Computed values

H interstitial near the interface between HfO2 and Ga-terminated GaAs(001), 0.1 Å into the amorphous HfO2 from interface 2, the lower cation-terminated (001) face of GaAs against HfO2, bonded to 1 O at charge +1, bonded to 1 Ga + 1 Hf at charge -1
functional: HSE
remark: one site in one model; one charge is only metastable; the H stays a proton, with its electrons on the stack's own atoms; this method missed its lab check; includes rebonding
trap energy ET − Ev in GaAs band-edge reference, vertical transition 0 → +1: 0.18 eV
E(q = +1, geometry of q = 0) − E(q = +1, relaxed geometry): 1.33 eV
mass-weighted displacement ΔQ between charge states +1 and 0: 11.4 amu^½ Å

As_Ga point defect near the interface of a coherent In0.5Ga0.5As epilayer on InP(001), depth 8.1 Å in In0.5Ga0.5As from interface 1, 4 As nearest neighbours
functional: r²SCAN
remark: one site in one model; shallow levels aren't counted
q (E_VBM ≤ EF ≤ E_CBM, In0.5Ga0.5As): 1 e

AlAs (F-43m) with Zn on 6.25% of the Al sites (1.4×10²¹ cm⁻³), periodic array of neutral dopants, at the undoped r2SCAN lattice, no spin-orbit coupling
functional: HSE06 on r²SCAN geometries
remark: this method missed its lab check
calculated bandgap shift upon doping, measured between the host-like band edges: -0.066 eV

wurtzite ZnO(0001) film sandwiched between two Cu(111) electrodes under short-circuit boundary conditions, sharp-interface monodomain model, 8 cation planes numbered from tail to head of P, Cu (fcc, Fm-3m) strained to the film's in-plane cell
functional: r²SCAN+rVV10
remark: not checked against measurements
layer-averaged cation Bader charge (cation layer 7): 1.26 e
layer-averaged cation Bader charge (cation layer 8): 1.05 e

a-InZnO (In:Zn = 1:2), Zn atom (bonded to 4 O; 2.69 Å from the defect) at interstitial H (charge +1; as a hydroxyl; nearest metals Zn at 2.3 Å, Zn at 2.4 Å, Zn at 2.5 Å, In at 2.6 Å and Zn at 2.7 Å)
functional: r²SCAN
remark: not checked against measurements; a learned potential made the glass; includes a lasting rearrangement of the glass; without the cell's charged background, about 0.2 eV higher per unit of positive charge; with the core hole its sign may differ
ΔEB(Zn 1s, initial state) with respect to the pristine-film Zn average: 0.02 eV
initial-state ΔBE(Zn 1s) vs. the same atom without the defect: -0.05 eV

otherwise clean Si(001)-2×1, reaction GeH3* → GeH2* + H* (decomposition of an adsorbed fragment; the group's H moves to a surface Si atom that is three or more bonds from its site) at the two atoms of one dimer (Si-GeH3 and Ge-H), 2.36 nm² cell
functional: transition-state theory on r²SCAN+rVV10
remark: this method missed its lab check on barriers; a bare dimer is flat rather than buckled in some state; a lower path may exist; a spin crossing wasn't calculated; a structure isn't fully relaxed; may be too high, as neighbouring dimers tilt alike at a saddle
log10 of the rate constant in s⁻¹ at 400 °C: 7.8
log10 of the rate constant in s⁻¹ at 600 °C: 8.9
log10 of the rate constant in s⁻¹ at 800 °C: 9.6
log10 of the rate constant in s⁻¹ at 1000 °C: 10.1

elementary step RhCl3* + Si* ⟶ RhCl2* + SiCl* on Si-precovered Rh(111) at 9.9 Si per nm², surface cell area 1.01 nm²
functional: harmonic transition-state theory on r²SCAN+rVV10//rev-vdW-DF2
remark: the same calculation in rev-vdW-DF2 missed its lab check on clean surfaces' barriers; a bond is so stretched that an adsorbate may be little more than its pieces; it may split as it lands; the slab's lower magnetic state isn't used; may be too fast, as any rise to the separated fragments isn't counted
log10(kf/s⁻¹) at 200 °C, per site at unit coverages: 6.0
log10(kf/s⁻¹) at 300 °C, per site at unit coverages: 7.1
log10(kf/s⁻¹) at 400 °C, per site at unit coverages: 7.8

anatase TiO2 co-doped with 1 Al and 1 V on Ti sites per 16 formula units, minimum-energy configuration among those sampled, fully optimized, Pm symmetry, axes as in undistorted anatase, ordered a ≤ b
functional: LDA
remark: not checked against measurements; includes local shifts around the defects
average a-axis polar displacement of titanium atoms: 0.000 Å
mean Ti polar displacement along the b axis: 0.005 Å
polar displacement parallel to c averaged over titanium sites: 0.002 Å

dissociation of adsorbed CCHCHCHCHC into adsorbed CCHCHCHCC and H on Ir(100)
functional: rev-vdW-DF2
remark: this method missed its lab check
activation barrier relative to the adsorbed reactant: 0.49 eV

wurtzite ZnO, vanadium on the Zn site, charge +1, spin 1, about C3v symmetry, nucleus: Zn with 4 O at 1.95 to 2.04 Å, 3.22 Å from the atom with the most spin, mean of 3 alike
functional: HSE
remark: the isotropic part lacks core polarization
⁶⁷Zn HFC tensor eigenvalue of least magnitude: 2.18 MHz
⁶⁷Zn principal hyperfine coupling constant (intermediate in magnitude): 2.27 MHz
⁶⁷Zn A-tensor principal value (largest by magnitude): 2.85 MHz

β-Si3N4(0001) with 6.0 NH2 and 6.0 NH per nm², C atom (in a molecule with no bond to the surface; bonded to 2 H and 2 C) of intact adsorbed (3-aminopropyl)triethoxysilane, coverage 0.67 per nm²
functional: PBEsol ΔSCF on r²SCAN+rVV10 geometries
remark: its lab check passed, but had no case like this
C 1s core ionization energy (relative to the vacuum level of the surface with no adsorbate, calibrated using one experimental peak): 289.36 eV

Al(CH3)BrCl* → Al(CH3)Cl* + Br* over the clean Al-terminated D023-ZrAl3(110) surface
functional: rev-vdW-DF2
breaking Al-Br bond distance at the TS: 3.06 Å
absolute value of the transition-state imaginary frequency, frozen slab: 43 cm⁻¹
net atomic Bader charges summed over the adsorbate in the transition state: -1.19 e
ZPVE correction to the forward barrier height: -0.01 eV

otherwise bare Ge(001)-2×1 with one Ga atom paired with the first atom in its dimer, reaction H* + H* → H2(g) (recombinative desorption) at neighbouring atoms of two dimers in one row (Ge-H and Ge-H), 2.56 nm² surface cell
functional: HSE06-D3(BJ)//r²SCAN+rVV10
remark: not checked against measurements
reaction energy including product desorption: 1.20 eV
reaction energy, final state = products on the surface before desorption: 1.32 eV

c-BN, Mn on the B site, charge +1, spin 1/2, about D2d symmetry, nucleus: B with 4 N at 1.56 to 1.57 Å, 3.62 Å from the atom with the most spin, mean of 4 alike
functional: HSE
remark: in a test radical the isotropic part was over 25% off the all-electron value
isotropic ¹¹B hyperfine coupling constant: 0.14 MHz
dipolar hyperfine coupling T of ¹¹B (A∥ = a_iso + 2T): 0.58 MHz

c-In2O3, complex of Zn on the In site and Zr on the In site, charge +1, spin 1/2, on the In site with 6 O at a mean 2.19 Å and the In site with 6 O at a mean 2.19 Å, about C1 symmetry, nucleus: Zr with 6 O at 2.06 to 2.19 Å, part of the defect, 6.17 Å from the atom with the most spin
functional: DD-PBE0 on HSE06 geometries
remark: the isotropic part lacks core polarization
Zr-91 spin-dipolar hyperfine constant A_dip (A∥ = A_iso + 2A_dip): -0.07 MHz

the aqueous half-reaction [VO2F2(OH)]²⁻ + H⁺ + e⁻ ⇌ [VOF2(OH)2]²⁻
functional: ωB97M-V/C-PCM//B3LYP-D4 with no outer waters
remark: the same calculation in ωB97M-V/SMD missed its lab check
standard reduction potential E° versus the standard hydrogen electrode: 0.90 V